Compound	Symmetry	Method	Result
InAg$_{2}$PdBa	Imm2	DFT-r2SCAN	interband ε$_{2}$ at 3 eV 6.9; interband ε$_{2}$ at 5 eV 3.6
PdSb$_{2}$O$_{4}$	P4/ncc	DFT-r2SCAN	ρλ along the worst axis 178 ×10⁻¹⁶ Ω m²
BiYLaTe	R3m	r2SCAN+rVV10	La 5d electron count per atom (filled states) 2.1; La 4f electron count per atom (filled states) 0.2; occupied La 4f band centre relative to E$_{F}$ -1.95 eV; Y 4d electron count per atom (filled states) 2.0; Bi 6s electron count per atom (filled states) 1.6; occupied Bi 6s band centre relative to E$_{F}$ -11.20 eV
Au$_{12}$Pd$_{5}$Ca$_{2}$	R$\bar{3}$m	DFT-r2SCAN	orbital-resolved DOS at E$_{F}$ for Ca 3d (eV⁻¹ per Ca atom) 0.14; orbital-resolved DOS at E$_{F}$ for Pd 4d (eV⁻¹ per Pd atom) 0.38; orbital-resolved DOS at E$_{F}$ for Au 5d (eV⁻¹ per Au atom) 0.077
Be$_{2}$BaCs$_{2}$F$_{8}$	R$\bar{3}$m	DFT-r2SCAN	cesium electric field gradient (V$_{zz}$) -1.13 ×10²¹ V/m²; Cs-site field-gradient asymmetry parameter 0.00; size of the Cs NMR quadrupolar coupling C$_{Q}$ 0.094 MHz; position of the highest-frequency peak in the cesium NQR spectrum 0.020 MHz; barium electric field gradient (V$_{zz}$) -13.5 ×10²¹ V/m²; Ba-site field-gradient asymmetry parameter 0.00
Pd$_{2}$AcBaP$_{2}$	P$\bar{3}$m1	DFT-r2SCAN	ħω_p (intraband, unscreened) 3.49 eV; lowest of the three principal unscreened plasma energies 0.60 eV; lowest plasmon energy 12.39 eV; solar absorptivity of the opaque material 57 %; daylight transmission at 10 nm thickness 40 %; width of the hyperbolic frequency range 0.27 eV
BaAg2Te2	Pnma	r2SCAN+rVV10	b-axis hole effective mass 0.22 m₀; hole eff. mass (a direction) 1.2 m₀; m$_{h}$* along c 1.9 m₀
KDy(SO$_{4}$)$_{2}$·H$_{2}$O	P2$_{1}$/c	DFT-r2SCAN	mean atomic volume 12.4 Å³ per atom